compound	space group	system	theory	surface energy [J/m²]
BaRh2GeP	I4mm	(100) surface, 6.0 Å film	PET-OMat-S (machine-learned potential)	1.08
monoclinic AuCa₄Pt(001) surface	C2/c	10.9 Å thick layer	SevenNet-0 (machine-learned potential)	0.42